DFT results

Q: What does r2SCAN meta-GGA give for rhombohedral NaSc₂PaS₆ (sodium scandium protactinium sulfide) (#146)?
A: The electron effective mass in the ab plane is 10 m_0 and the electron m* (∥ c) is 11 m_0.

Q: What does r2SCAN+U+rVV10 give for monoclinic Rb₂CoI₄ (rubidium cobalt iodide) (#11)?
A: The Vzz(Co) is 0.78 ×10²¹ V/m², the ηQ(Co) is 0.71, the magnitude of the Co quadrupole coupling constant is 7.87 MHz and the max. NQR freq. (Co) is 1.60 MHz.

Q: What does r2SCAN meta-GGA give for Ag4AuSb (Pm)?
A: The real permittivity ε′ at 633 nm is -14 and the Im(ε) at 633 nm is 15.

Task: estimate the r2SCAN+U result for monoclinic Ba₃Ho₂Cu₂PtO₁₀ (#12).
Answer: average Bader volume of Ba 22.5 Å^3, average Bader volume of Ho 13.0 Å^3, average Bader volume of Cu 10.4 Å^3, average Bader volume of Pt 11.8 Å^3 and average Bader volume of O 13.0 Å^3

Task: estimate the r2SCAN meta-GGA result for orthorhombic Pd₅Au intermetallic (#65).
Answer: elastic constant C11 214 GPa, elastic constant C12 158 GPa, elastic constant C13 158 GPa, elastic constant C22 211 GPa, elastic constant C23 165 GPa and elastic constant C33 211 GPa

Q: What does r2SCAN+U give for monoclinic CuNiFe₄O₈ (copper nickel iron oxide) (#12)?
A: The electron effective mass is 3.60 m_0.

Q: What does r2SCAN meta-GGA give for hexagonal NbVCP (#186)?
A: The electron occupation of the 4d subshell per niobium atom is 4.2, the electron occupation of the 3d subshell per vanadium atom is 3.9, the band center ε_3d − EF of occupied V states is -3.08 eV, the electron occupation of the 2p subshell per carbon atom is 3.3, the band center ε_2p − EF of occupied C states is -4.64 eV and the electron occupation of the 3p subshell per phosphorus atom is 3.6.

Task: estimate the r2SCAN+rVV10 result for AlI2Cl (Cm).
Answer: electron occupation of the 3p subshell per aluminum atom 1.6, electron occupation of the 5p subshell per iodine atom 5.2, occupied I 5p band center relative to the valence band maximum -2.11 eV, electron occupation of the 3p subshell per chlorine atom 5.5 and occupied Cl 3p band center relative to the valence band maximum -2.90 eV

Q: What does r2SCAN meta-GGA give for monoclinic LaCrO₄(OH) (#14)?
A: The shear elastic modulus is 25.8 GPa, the Young modulus is 69.4 GPa, the Poisson ratio is 0.34, the density ρ is 4.31 g/cm³, the bulk modulus under hydrostatic loading is 73.7 GPa and the elastic anisotropy (universal index) is 1.8.

Q: What does r2SCAN+rVV10 give for tetragonal CeGdO₂Br₂ (#99)?
A: The NV (300 K) is 1.7e+21 cm⁻³.

Q: What does r2SCAN meta-GGA give for orthorhombic Hf₄PdZn intermetallic (#65)?
A: The electron occupation of the 5d subshell per hafnium atom is 3.1, the band center ε_5d − EF of occupied Hf states is -1.90 eV, the electron occupation of the 4d subshell per palladium atom is 9.2, the band center ε_4d − EF of occupied Pd states is -3.76 eV, the electron occupation of the 3d subshell per zinc atom is 9.9 and the band center ε_3d − EF of occupied Zn states is -7.52 eV.

Task: estimate the r2SCAN meta-GGA result for La8IrCu2 (C2/m).
Answer: real permittivity ε′ at 633 nm -10 and Im(ε) at 633 nm 23